Calculated properties

According to r²SCAN, barium silver oxide (Ba₆Ag₂O) (Pc) has a nearest neighbours (Ba–O) of 2.69 Å and a nearest neighbours (Ba–Ag) of 3.39 Å.
According to r2SCAN+rVV10, cesium praseodymium osmium iodide (Cs₄Pr₆OsI₁₃) (C2/m) has a nearest neighbours (Pr–Os) of 2.74 Å, a nearest neighbours (Pr–I) of 3.22 Å and a nearest neighbours (Cs–I) of 3.88 Å.